Computed values

At the SevenNet-0 (machine-learned potential) level, TaSiC$_2$ (P6$_3$mc) shows a lowest optical phonon frequency at Γ (imaginary shown as negative) of 55.78 1/cm. According to PBEsol, strontium magnesium fluoride (SrMgF$_4$) (P4/mmm) has a lowest optical phonon frequency at Γ (imaginary shown as negative) of 43.14 1/cm. At the PET-OMat-S (machine-learned potential) level, Eu$_3$FeO (Pm$\bar{3}$m) ((110) plane strained biaxially by -2%) shows a strain energy of 5.479 meV/atom and a mean biaxial stress (tension positive) of -1.678 GPa. According to Stillinger-Weber (force field), CdZn3Se4 (Cm) (at 12 GPa) has an average volume per atom of 20.9 Å³ per atom. At the PBEsol level, magnesium germanium nitride (MgGeN$_2$) (P3m1) shows an average volume per atom of 12.1 Å³ per atom. According to LDA, MgBe$_2$Zn$_3$Se$_6$ (P31m) has a formation enthalpy of -0.79 eV atom⁻¹. At the r²SCAN level, LaZnSbS (P4/nmm) shows a unit-cell edge length a of 4.630 Å, a c-axis lattice parameter of 9.558 Å, a mass density of 5.804 g/cm3, an average nearest-neighbor distance ⟨d$_{NN}$⟩ of 2.791 Å, a distance from sulfur to the closest atom in its first coordination shell of 2.799 Å and a longest S bond length in the first coordination shell of 2.799 Å. According to LDA, MgZnTe$_2$ (R$\bar{3}$m) has an average volume per atom of 24.2 Å³ per atom.